Computed values

Within r2SCAN+rVV10, PtGeTe2Br2 (P3m1) is found to have a formation energy from the elements of -0.47 eV atom⁻¹.
NaFe3O5 (C2/m) was studied in r²SCAN, where its formation energy from the elements equals -1.69 eV atom⁻¹.